Within DFT-PBEsol, Fe2Pt2Al (C2/m) is found to have a polycrystalline longitudinal elastic wave velocity vl of 4.685 km/s, a transverse acoustic velocity vT in polycrystalline form of 2.194 km/s and a θD^el of 309.9 K.
Al3InP2AsSb (P1) was studied in GFN1-xTB (tight binding), where its polycrystalline longitudinal elastic wave velocity vl equals 3.599 km/s, its transverse acoustic velocity vT in polycrystalline form equals 2.404 km/s and its θD^el equals 276.4 K.